{"compound": "Li2Au2SnPbO4", "space_group": "C2", "method": "DFT (PBEsol)", "average distance from the Li site to its 2 nearest neighbors [Å]": 1.873}
{"compound": "monoclinic Cs3KLi2P2", "space_group": "Pm", "method": "r2SCAN meta-GGA", "average distance from the Li site to its 2 nearest neighbors [Å]": 2.398}
{"compound": "LiBO2", "space_group": "Cc", "method": "r2SCAN meta-GGA", "average distance from the Li site to its 2 nearest neighbors [Å]": 1.951}
{"compound": "LiAlSe2O8", "space_group": "C2/m", "method": "r2SCAN meta-GGA", "average distance from the Li site to its 2 nearest neighbors [Å]": 1.983}
{"compound": "monoclinic K2AuLiS2", "space_group": "C2/m", "method": "r2SCAN meta-GGA", "average distance from the Li site to its 2 nearest neighbors [Å]": 2.280}
{"compound": "monoclinic Cs3RbLi2P2", "space_group": "Pm", "method": "HSE06 hybrid DFT", "average distance from the Li site to its 2 nearest neighbors [Å]": 2.402}